[rev-vdW-DF2] low-cristobalite SiO2(101) (single-silanol coverage: 4.9 nm⁻²), band of the Si-O stretch of OH bonded to Si (mixed with the bend of OH bonded to Si; motion of the slab's own bonds; 2 modes per cell) at the reacting site before the step Mo(CO)6 → Mo(CO)5* + CO, in-plane cell area of 1.6 nm² (remark: such values missed their lab check in r2SCAN+rVV10): harmonic vibrational frequency (intensity-weighted average) = 880 cm-1
[rev-vdW-DF2] Si(100)-(2×1) surface made up of H–Si–Si–OH dimers with all OH groups on one side of the row, band of the antisymmetric Mo-O stretch of O bonded to Mo (one mode per cell) at the reacting site after the step O-H* + MoO2Cl2 → O-MoO2Cl* + HCl, in-plane cell area of 1.2 nm² (remark: the product may have lower forms): harmonic frequency = 949 cm-1
[r2SCAN] InGaZnO4 (indium gallium zinc oxide) (P2/m), interstitial O paired with an Al-on-Ga substitution (O(i)–Al(Ga)), Ga and Zn ordered in rows, charge +2, C1 symmetry, local vibrational mode: the 3rd highest of 5, an asymmetric O-O-O stretch (remark: its lab check passed, but had no case like this): harmonic vibrational frequency = 760 cm-1, harmonic wavenumber after ¹⁶O → ¹⁸O isotopic substitution of the defect's oxygen = 739 cm-1
[PBEsol at r2SCAN's lattice] beta-Si3N4, H in an interstitial position paired with an Al-on-Si substitution (H(i)–Al(Si)), charge 0, C1 symmetry, local vibrational mode: the 2nd highest of 5, a bend or wag of H across its bond to N: harmonic vibrational frequency = 1345 cm-1